Na3MnH6 in R-3, no. 148, biaxially strained by -3.6% in the (11-20) plane, cell otherwise fixed
functional: TASK
largest atomic spin magnetic moment: 3.600 μB